Calculated properties

The (11-20) surface of BaSbAs (P3m1) (9.6 Å film) was studied in DFT (PBEsol), where its workfunction equals 3.5 eV.
Within DFT (r2SCAN), the (1 1 0) surface plane of tetragonal CuRuMo2 (P4mm) (4.5 Å film) is found to have a specific surface energy of 2.0 J/m2.
A substitutional Au impurity at the Ni site (Au_Ni) in hexagonal Al3Ni2Sc (P63/mmc) (1 in 16) was studied in r2SCAN-L, where its DOS near E_F (about ±0.4 eV) equals 0.429 states/eV per atom.
Within DFT (PBEsol), the (1 0 0) surface plane of monoclinic In5Ag12Au2 (C2/m) (13.1 Å film) is found to have a workfunction of 4.3 eV.
A substitutional Ni impurity at the Nb site (Ni_Nb) (3-fold site) in hexagonal perovskite Nb4Ba5O15 (1 in 4) was studied in DFT (r2SCAN), where its net spin magnetic moment per cell equals 1 μB and its largest atomic spin magnetic moment equals 0.323 μB.
Within hybrid DFT (HSE06), Ag6P2Te7S (Pm) is found to have an energy relative to the composition-weighted average of Ag3PS4 and Ag3PTe4 in their Pmn21 forms of 8.286 meV atom⁻¹.
Within DFT (PBEsol), orthorhombic WIrO5 (Amm2) is found to have a ΔE_f of -1.4 eV/atom.
orthorhombic HgNi5 (Cmmm) was studied in DFT (PBEsol) (remark: doubtful), where its crystallographic density D_x equals 11.55 g/cm^3.
Within DFT (r2SCAN), Hf4Zr2GaBi2 (Amm2) is found to have an average nearest-neighbor distance around Zr (CN = 11) of 3.214 angstrom.
The (1 0 0) surface plane of tetragonal CuSr2 (I4/mcm) (11.4 Å film) was studied in DFT (r2SCAN) (remark: doubtful: the cells may differ in a second way, such as a distortion that only some of them made, so their differences needn't come from the stated change), where its specific surface energy equals 0.3 J/m2.
tetragonal Zn4PtLa5 (P4/mmm) was studied in PET-OMat-S (machine-learned potential), where its stiffness matrix element C44 equals 15.11 GPa, its ν_VRH equals 0.357, its polycrystalline longitudinal sound velocity equals 3.105 km s⁻¹, its speed of sound (shear waves, polycrystal) equals 1.464 km s⁻¹ and its elastic Debye temperature θ_D equals 164.9 K.
Within revTPSS, orthorhombic PbSbO2I (Cmcm) is found to have an average electron effective mass of 0.35 m0.
Within DFT (r2SCAN), the (1 0 1) surface plane of tetragonal PtRh4 (I4/m) (9.7 Å film) is found to have a computed energy band gap of 0.0 eV.
Within hybrid DFT (HSE06), monoclinic Mg7YC8N16 (C2/m) (close pair) is found to have a computed widest DOS gap near the Fermi level E_F of 4.135 eV and a computed occupied-unoccupied gap of 0.434 eV.
orthorhombic Ba5SeS3Te (Imm2) was studied in DFT-LDA (remark: doubtful: it includes the strain energy of another functional's geometry), where its energy relative to the composition-weighted average of Ba5Se4Te and Ba5S4Te in their Immm forms equals 6.216 meV atom⁻¹.
Within hybrid DFT (HSE06), the (0 0 1) surface plane of monoclinic WCa2O5 (C2) (16.1 Å film) is found to have a mean distance to the closest neighbouring atom of 1.950 angstrom, a slab thickness between the outermost nuclei of 14.04 angstrom and a closest atom–atom distance of 1.775 angstrom.
Within DFT-LDA, the (0 0 1) surface plane of perovskite ScYO3 (10.8 Å film) is found to have an electron affinity of 2.5 eV.
Within HISS, the (0 1 0) surface plane of monoclinic K2S2O5 (P21/m) (12.3 Å film) is found to have a computed E_g (direct) of 5.208 eV.
Within MACE-MPA-0 (machine-learned potential), Nb substituting for Ti in TiRh3 (Pm-3m) (1 in 8) is found to have a substitutional energy of 0.3 eV.
A substitutional Cd impurity at the Zn site (Cd_Zn) (site 1 of 3) in tetragonal Zn11Yb (I41/amd) (1 in 22) was studied in DFT (r2SCAN) (remark: doubtful: the average over energy may be far from the value at the Fermi level itself, and can even change the other way), where its DOS near E_F (about ±0.4 eV) equals 0.973 states/eV per atom.
Within PBEsol+D3, the (11-20) surface plane of rhombohedral CsClF6 (R-3m) (14.3 Å film) (remark: doubtful: it includes the strain energy of another functional's geometry) is found to have a specific surface energy of 0.3 J/m2.
Within RS-DDH, a substitutional P impurity at the S site (P_S) (next to 3 Ba, 1 Ca and 2 Sr) in monoclinic CaSrBa2S4 (P2/m) (1 in 16) is found to have a net spin magnetic moment per cell of 1 μB.
Within PET-OMat-S (machine-learned potential), tetragonal Pd4ScLa2Sb3 (P-4m2) is found to have a ΔE_f of -0.9 eV/atom.
Within hybrid DFT (HSE06), the (0 1 0) surface plane of monoclinic AlCdAgTe3 (Cm) (4.4 Å film) is found to have an electron affinity of 3.0 eV.